crystal; space group; method; computed least direct gap [eV]
Tl₂BaWF₈; #2; hybrid DFT (HSE06); 2.23
LiPaTiS₄; #74; hybrid DFT (HSE06); 0.42